Computed values

Compound & System & Method & Remark & Soft-mode share of the ionic permittivity along a & Soft-mode share of the ionic permittivity along b \\
\hline
TiO2 (structure type: anatase) & (112) film at 0% biaxial strain, space group I41/amd, the ideal anatase cell's axes a ≤ b & DFT (LDA) & the same calculation in r2SCAN+rVV10 missed its lab check; r2SCAN+rVV10 missed a lab check of how strain shifts anatase's soft mode & 0.76 & 0.76 \\